r2SCAN+rVV10 gives Ga2AsP (112) (P-4m2) [zincblende (110)] covered by SnO (001) (P4/nmm), fit 3 a work of separation of 0.493 J/m², a shortest nearest-neighbour distance across the interface of 2.73 Å and an interface dipole of -0.813 eV.

r2SCAN+rVV10 predicts that SnF4 (001) (I4/mmm) covered by LiF (100) (Fm-3m), fit 2 has a work of separation of 0.146 J/m², a shortest nearest-neighbour distance across the interface of 2.40 Å and an interface dipole of -0.0767 eV.